Computed values

formula & case & functional & computed widest gap near the Fermi level [eV] & computed gap between filled and empty levels [eV] \\
\hline
wurtz-stannite CdGeLi$_{2}$O$_{4}$ & bismuth replacing germanium, 1 of 4 replaced & revTPSS & 1.088 & 0.000 \\